Simulation summary

According to r2SCAN, CaPdSi2Zn (I-4m2) has a phonon energy at which the cumulative resistivity at 77 K reaches 50% of its total of 13 meV.

According to r2SCAN, InRhRuSc (Pmmm) has a phonon energy at which the cumulative resistivity at 77 K reaches 50% of its total of 14 meV.

According to r2SCAN, LaRh6Si4 (P-6m2) has a phonon energy at which the cumulative resistivity at 77 K reaches 50% of its total of 17 meV.

At the r2SCAN level, InOSc3 (Pm-3m) shows a phonon energy at which the cumulative resistivity at 77 K reaches 50% of its total of 23 meV.